Simulation summary

[PBEsol] tetragonal W2Ni6Mg3Zn (space group I4mm, No. 107): aggregate compressional wave velocity VP = 5.234 km/s, vt (polycrystal) = 2.888 km/s, Debye temperature from elastic constants = 408.5 K
[PET-MAD-S 1.6 (machine-learned potential)] KSrHgAs (space group F-43m): aggregate compressional wave velocity VP = 3.081 km/s, vt (polycrystal) = 1.723 km/s, Debye temperature from elastic constants = 184.3 K